DFT results

r2SCAN gives tetragonal CoIrTi<sub>4</sub> (P4/mmm) a lattice constant a of 3.034 Å, a unit cell dimension c of 9.686 Å, a crystal density of 8.245 g cm⁻³, an average nearest-neighbour interatomic distance of 2.640 Å and a smallest interatomic separation of 2.605 Å.
MACE-MPA-0 (machine-learned potential) predicts that Co2AuAgSn4 (C2/m) has an enthalpy of formation of -0.06 eV atom⁻¹.
PET-OMat-S (machine-learned potential) gives MgCd3HgTe5 (Cm) a volume of 36.1 Å³/atom.
r2SCAN+D3(BJ) gives a free-standing 2D crystal of monoclinic Ti<sub>2</sub>NbTe<sub>6</sub> (C2/m) (1 monolayer) an enthalpy of formation of -0.60 eV atom⁻¹.
rVV10 predicts that a sheet of BiSe2 (C2/m) (3 layers) has a cleavage energy of 0.58 J/m².
r2SCAN gives Bi substituting for Te (next to 3 Ti) in a sheet of ZrTi3Te8 (1 in 24) (remark: doubtful) an E<sub>vac</sub> − E<sub>F</sub> of 5.18 eV.
r2SCAN predicts that titanium at the antimony position (TiSb) in famatinite (Cu<sub>3</sub>SbS<sub>4</sub>) (sublattice concentration 1/4) has a mean density of states in a window of roughly ±0.4 eV centred on E<sub>F</sub> of 0.395 states/eV per atom.
r2SCAN gives tetragonal Mo<sub>4</sub>W<sub>5</sub>Nb (P4/mmm) a volume of 16.0 Å³/atom.
AM05 predicts that bismuth at the arsenic position (BiAs) (site 3 of 3) in tetragonal Ga<sub>7</sub>P<sub>2</sub>As<sub>5</sub> (I-4m2) (sublattice concentration 1/10) (remark: doubtful: it includes the strain energy of another functional's geometry) has a substitution energy E<sub>sub</sub> of 1.27 eV.
PBEsol predicts that monoclinic ZnCu<sub>2</sub>SiS<sub>3</sub>Te (Cc) has an enthalpy of formation of -0.42 eV atom⁻¹.
r2SCAN gives the (110) surface of Mg3MoN4 (C2/m) (11.2 Å film) an electron affinity χ of 2.51 eV.
PET-OMat-S (machine-learned potential) predicts that a neutral vacancy on the platinum sublattice (VPt) in trigonal Pt<sub>2</sub>LaSrP<sub>2</sub> (P-3m1) (vs. pure elements, 24 atoms/cell) has a formation enthalpy of 1.58 eV.
HISS gives a sheet of CrPS3Te a calculated maximum gap around the Fermi energy of 2.379 eV, a calculated highest occupied to lowest unoccupied eigenvalue gap of 2.379 eV and a max. atomic spin moment m<sub>s</sub> of 3.052 Bohr magnetons.
PBEsol gives tetragonal AlWMoTa (I4/mmm) a bulk modulus B<sub>0</sub> of 207 GPa.
r2SCAN+rVV10+SOC gives zinc at the copper position (ZnCu) (next to 8 Al and 3 Ni) in trigonal Al<sub>9</sub>Cu<sub>4</sub>Ni<sub>2</sub> (P-3m1) (sublattice concentration 1/12) a mean density of states in a window of roughly ±0.4 eV centred on E<sub>F</sub> of 0.219 states/eV per atom.
PET-OMat-S (machine-learned potential) predicts that a (1 1 0)-oriented surface of tetragonal GaZn<sub>4</sub>Au (P4/mmm) (4.8 Å thick) has a γ<sub>surf</sub> of 0.39 J/m².